Calculated properties

## CsTlCu2I4 (No. 23)
r²SCAN+rVV10 shifted to the HSE06 gap results
static index of refraction (electronic only): 2.06
electronic dielectric constant: 4.22
refractive index at 589 nm: 2.15
optical birefringence (λ → ∞): 0.068
birefringence value (Δn) at λ = 589 nm: 0.069
Abbe number: 15

## lanthanum orthotellurate (No. 14)
r2SCAN results
electron effective mass: 1.00 m_0

## Na2CdGeF8 (Cmmm)
r²SCAN + spin-orbit coupling results
r2SCAN-calculated gap including spin-orbit effects: 4.95 eV

## C11H13FN2O5 (P-1)
r²SCAN+rVV10 shifted to the HSE06 gap results
static index of refraction (electronic only): 1.67
electronic dielectric constant: 2.78
refractive index at 589 nm: 1.70
optical birefringence (λ → ∞): 0.266
birefringence value (Δn) at λ = 589 nm: 0.302
Abbe number: 33

## RbMnBi (No. 129)
r²SCAN+rVV10 results
density-of-states mass of conduction electrons: 0.14 m_0
Nc at 300 K: 1.3e+18 cm^-3
spacing of the two lowest conduction bands in the spin channel of the CBM: 0.35 eV
hole effective mass: 0.70 m_0
density-of-states mass md* for holes: 2.4 m_0
effective density of states at the valence band edge at 300 K: 9.3e+19 cm^-3

## BaPt2Au (R-3m)
r2SCAN results
interband part of Im ε(ω) at a photon energy of 0.5 eV: 14
interband part of Im ε(ω) at a photon energy of 0.75 eV: 6.5
interband part of Im ε(ω) at a photon energy of 1 eV: 4.1
interband part of Im ε(ω) at a photon energy of 1.25 eV: 4.2
interband part of Im ε(ω) at a photon energy of 1.5 eV: 5.0
interband part of Im ε(ω) at a photon energy of 2 eV: 5.8

## Eu7Cl2F12 (No. 174)
r2SCAN results
compression modulus: 72 GPa

## SrMg2N2 (No. 164)
HSE06 results
calculated min. direct gap: 2.91 eV
bandgap calculated with spin–orbit coupling (SOC): 2.90 eV

## C12H14O4Zn (No. 9)
r²SCAN+rVV10 results
electric field gradient (EFG) Vzz at zinc nuclei: -3.79 ×10²¹ V/m²
EFG asymmetry parameter η at the Zn site: 0.45
Zn quadrupolar coupling magnitude: 11.2 MHz
highest nuclear quadrupole resonance frequency of zinc: 3.23 MHz

## TbCuSnS3 (No. 11)
r2SCAN results
volume: 22 Å³/atom

## Cu4Zn3Ga (No. 123)
r2SCAN results
interband part of Im ε(ω) at a photon energy of 0.5 eV: 37
interband part of Im ε(ω) at a photon energy of 0.75 eV: 8.7
interband part of Im ε(ω) at a photon energy of 1 eV: 2.9
interband part of Im ε(ω) at a photon energy of 1.25 eV: 1.5
interband part of Im ε(ω) at a photon energy of 1.5 eV: 1.0
interband part of Im ε(ω) at a photon energy of 2 eV: 8.1

## Sr6As3F (No. 36)
r²SCAN+rVV10 results
As 4s orbital occupancy per atom: 1.8
occupied As 4s band centre relative to EF: -10.54 eV
As 4p orbital occupancy per atom: 4.9
occupied As 4p band centre relative to EF: -2.50 eV
F 2p orbital occupancy per atom: 5.8
occupied F 2p band centre relative to EF: -7.84 eV

## LiAsI4 (No. 15)
r²SCAN+rVV10 results
electric field gradient (EFG) Vzz at lithium nuclei: 0.10 ×10²¹ V/m²
EFG asymmetry parameter η at the Li site: 0.07
Li quadrupolar coupling magnitude: 0.097 MHz
highest nuclear quadrupole resonance frequency of lithium: 0.048 MHz
electric field gradient (EFG) Vzz at arsenic nuclei: 6.56 ×10²¹ V/m²
EFG asymmetry parameter η at the As site: 0.46

## BaIrF6 (R-3m)
r2SCAN results
electric field gradient (EFG) Vzz at barium nuclei: -4.61 ×10²¹ V/m²
EFG asymmetry parameter η at the Ba site: 0.54
Ba quadrupolar coupling magnitude: 26.3 MHz
highest nuclear quadrupole resonance frequency of barium: 13.8 MHz
electric field gradient (EFG) Vzz at fluorine nuclei: 17.4 ×10²¹ V/m²
EFG asymmetry parameter η at the F site: 0.22

## Zr2NiSi3 (No. 69)
r2SCAN results
volume: 16 Å³/atom

## YPtIn2 (No. 63)
r2SCAN results
real part of the dielectric constant at a wavelength of 633 nm: -1.8
imaginary part of the dielectric function at 633 nm: 22